When monoclinic Au4In2Bi3 intermetallic [No. 12] is calculated with r2SCAN+rVV10, the Au 5d orbital occupancy per atom is 9.6, the occupied Au 5d band center relative to the Fermi level is -4.87 eV, the In 5s orbital occupancy per atom is 1.4, the occupied In 5s band center relative to the Fermi level is -5.48 eV, the In 5p orbital occupancy per atom is 2.0 and the occupied In 5p band center relative to the Fermi level is -3.72 eV. We ran r2SCAN+rVV10 on monoclinic thallium indium protactinium selenide TlIn2PaSe4 [No. 10] and found that its Pa 6d orbital occupancy per atom is 2.6, its Pa 5f orbital occupancy per atom is 1.7, its occupied Pa 5f band center relative to the Fermi level is -1.45 eV, its Se 4p orbital occupancy per atom is 4.4 and its occupied Se 4p band center relative to the Fermi level is -3.34 eV.